{"compound": "one O atom on unsupported defective graphene (single C vacancy)", "system": "translocation transition state", "method": "r²SCAN+rVV10", "remark": "the top is no saddle, but the path's highest minimum", "net spin moment [μB]": 0.00}
{"compound": "O-vacancy defect near the interface between Si₂N₂O and Si(001)", "system": "distance to interface 2 = 2.8 Å, in a-Si₂N₂O, Si coordination number 2", "method": "HSE", "remark": "one site in one model", "net spin moment (charge state +1) [μB]": 1, "shortest distance across the vacancy, Si-Si (charge state +1) [Å]": 4.34, "largest Hirshfeld spin of one atom, on Si (charge state +1) [μB]": 0.56}
{"compound": "Sn on In's site with added H near the interface of amorphous HfO2 on amorphous In2O3", "system": "6.6 Å into the amorphous In2O3 from interface 1", "method": "HSE", "remark": "one site in one model", "net spin moment (charge state +2) [μB]": 0.00}
{"compound": "O vacancy with added H near the amorphous SiO₂/amorphous InGaZnO₄ interface", "system": "0.8 Å into the a-InGaZnO₄ from interface 1", "method": "HSE", "remark": "one site in one model; the passivant doesn't stay bonded at the defect", "net spin moment (charge state +1) [μB]": 0.00, "length of the H atom's shortest bond, to O (charge state +1) [Å]": 0.980, "intrinsic atomic orbital (IAO) charge of the H atom (charge state +1) [e]": 0.39}
{"compound": "O vacancy near the interface of HfO₂/SiO₂ on the (001) surface of Si", "system": "Si(001)/a-SiO₂, lower interface (#4), 1.3 Å into the SiO₂, bonded to 2 Si", "method": "HSE", "remark": "one site in one model", "net spin moment (charge state +2) [μB]": 0.00, "shortest distance across the vacancy, Si-Si (charge state +2) [Å]": 4.37}
{"compound": "Si₄O₅N₂ on Si(001)", "system": "Si dangling bond (backed by three Si, a model of the Pb1 centre) near the interface, at a depth of 1.1 Å in the Si from interface 2", "method": "HSE", "remark": "one site in one model", "net spin moment (charge state -1) [μB]": 0.00, "length of the Si atom's shortest bond, to Si (charge state -1) [Å]": 2.319, "intrinsic atomic orbital (IAO) charge of the Si atom (charge state -1) [e]": -0.35}
{"compound": "interstitial H near the interface of Al2O3 on Al0.25Ga0.75N(0001)", "system": "5.0 Å into the Al0.25Ga0.75N from interface 2, the N face, (000-1), of Al0.25Ga0.75N against Al2O3, bonded to 1 Ga + 1 N at charge +1, bonded to 1 Al + 2 Ga at charge -1", "method": "HSE", "remark": "one site in one model", "net spin moment (charge state 0) [μB]": 1, "intrinsic atomic orbital (IAO) charge of the H atom (charge state 0) [e]": 0.04, "largest Hirshfeld spin of one atom, on H (charge state 0) [μB]": 0.35}
{"compound": "N dangling bond (backed by two Si) with added H near the interface of nitrided SiO2 on Si(001)", "system": "2.0 Å into the a-SiO₂ from interface 2", "method": "HSE", "remark": "one site in one model", "net spin moment (charge state 0) [μB]": 0.00}
{"compound": "W on Ga's site with added H near the interface of amorphous Al2O3 on amorphous InGaZnO4", "system": "0.5 Å into the amorphous InGaZnO4 from interface 1", "method": "HSE", "remark": "one site in one model; the passivant doesn't stay bonded at the defect", "net spin moment (charge state +4) [μB]": 0.00}
{"compound": "atomic sulfur adsorbed on suspended monolayer 2H-MoS₂ subjected to 4% equibiaxial tension", "method": "HSE", "remark": "such sites, shapes and spins missed their lab check", "net spin moment (charge 0) [μB]": 0.0}
{"compound": "pristine free-standing h-BN monolayer with one B atom on its surface", "system": "at the landing position", "method": "HSE06-D3(BJ) on r²SCAN+rVV10 geometries", "net spin moment [μB]": 1, "computed gap between the filled and empty levels at Γ (in a periodic sheet of 72 atoms) [eV]": 2.51}
{"compound": "Sb_Mo in free-standing monolayer 2H-MoTe₂", "method": "HSE", "remark": "may be a broken-symmetry spin state; such sites, shapes and spins missed their lab check", "net spin moment (charge 0) [μB]": 1, "net spin moment (charge -1) [μB]": 0.0, "net spin moment (charge -2) [μB]": 1}
{"compound": "substitutional Ge on the Sn site in freestanding 1T-SnSe₂ monolayer", "method": "HSE", "remark": "such sites, shapes and spins missed their lab check", "net spin moment (charge +2) [μB]": 0.0, "distance from the Ge atom to its nearest neighbour, Se (charge +2) [Å]": 2.35, "Bader charge of the Ge atom (charge +2) [e]": 1.07, "net spin moment (charge +1) [μB]": 1, "distance from the Ge atom to its nearest neighbour, Se (charge +1) [Å]": 2.36, "Bader charge of the Ge atom (charge +1) [e]": 1.07}
{"compound": "O vacancy with added 2 H near the interface of SiO2 on the polar faces of 4H-SiC", "system": "d = 0.9 Å into a-SiO₂ from interface 1, 4H-SiC(0001) Si face / a-SiO₂", "method": "HSE", "remark": "one site in one model; the passivant doesn't stay bonded at the defect", "net spin moment (charge state +2) [μB]": 0.00}
{"compound": "substitutional Sb on the Ga site in freestanding GaSe monolayer", "method": "HSE", "remark": "such sites, shapes and spins missed their lab check", "net spin moment (charge 0) [μB]": 0.0, "distance from the Sb atom to its nearest neighbour, Se (charge 0) [Å]": 2.60, "Bader charge of the Sb atom (charge 0) [e]": 0.59, "net spin moment (charge -1) [μB]": 1, "distance from the Sb atom to its nearest neighbour, Ga (charge -1) [Å]": 2.59, "Bader charge of the Sb atom (charge -1) [e]": 0.32}
{"compound": "Nb_Se in free-standing monolayer 2H-WSe₂", "method": "HSE", "remark": "such sites, shapes and spins missed their lab check", "net spin moment (charge +1) [μB]": 0.0, "distance from the Nb atom to its nearest neighbour, W (charge +1) [Å]": 2.60, "Bader charge of the Nb atom (charge +1) [e]": 0.89, "net spin moment (charge 0) [μB]": 1, "distance from the Nb atom to its nearest neighbour, W (charge 0) [Å]": 2.63, "Bader charge of the Nb atom (charge 0) [e]": 0.83}
{"compound": "single Na impurity atom in glassy SiOₓ with x = 1.5", "system": "charge state q = +1, lowest-energy site per supercell, averaged over supercells", "method": "r²SCAN", "remark": "the glass is a bond-switching model", "net spin moment [μB]": 0}
{"compound": "substitutional C on the S site of freestanding single-layer Janus MoSSe (2H phase)", "method": "HSE", "remark": "such sites, shapes and spins missed their lab check", "net spin moment (charge -1) [μB]": 1, "distance from the C atom to its nearest neighbour, Mo (charge -1) [Å]": 2.03, "Bader charge of the C atom (charge -1) [e]": -0.95}
{"compound": "one S atom on free-standing pristine hexagonal bilayer SiO2", "system": "at its deepest site", "method": "r²SCAN+rVV10", "net spin moment [μB]": 2}
{"compound": "Fe-for-In substitution with H introduced near the bixbyite In₂O₃(001)/amorphous Al₂O₃ heterointerface", "system": "3.7 Å past interface 1 into the bixbyite In₂O₃", "method": "HSE", "remark": "one site in one model", "net spin moment (charge state +1) [μB]": 5, "largest Hirshfeld spin of one atom, on Fe (charge state +1) [μB]": 4.23}
{"compound": "SiO₂ on Si₀.₇₅Ge₀.₂₅(110) coherently strained to Si", "system": "Si dangling bond (backed by three Si, a centre of the Pb family) with N in place of the Si near the interface, within Si₀.₇₅Ge₀.₂₅, 0.8 Å from interface no. 2", "method": "HSE", "remark": "one site in one model", "net spin moment (charge state 0) [μB]": 0.00, "length of the N atom's shortest bond, to Si (charge state 0) [Å]": 1.809, "intrinsic atomic orbital (IAO) charge of the N atom (charge state 0) [e]": -1.01}
{"compound": "substitutional defect (NO)_Se in an unsupported 2H-MoSe₂ monolayer", "method": "HSE", "remark": "the same atoms are lower as another defect; such sites, shapes and spins missed their lab check", "net spin moment (charge +1) [μB]": 0.0, "net spin moment (charge 0) [μB]": 1, "net spin moment (charge -1) [μB]": 0.0}
{"compound": "a-Al₂O₃/a-In₃GaZn₂O₈ interface with a nearby oxygen vacancy", "system": "distance to interface 2 = 4.2 Å, in a-Al₂O₃, Al coordination number 3", "method": "HSE", "remark": "one site in one model", "net spin moment (charge state 0) [μB]": 0.00, "shortest distance across the vacancy, Al-Al (charge state 0) [Å]": 2.79}
{"compound": "Sn at the P site of monolayer black phosphorus (free-standing)", "method": "HSE", "remark": "such sites, shapes and spins missed their lab check", "net spin moment (charge +1) [μB]": 0.0, "distance from the Sn atom to its nearest neighbour, P (charge +1) [Å]": 2.52, "Bader charge of the Sn atom (charge +1) [e]": 0.94, "net spin moment (charge 0) [μB]": 1, "distance from the Sn atom to its nearest neighbour, P (charge 0) [Å]": 2.54, "Bader charge of the Sn atom (charge 0) [e]": 0.82}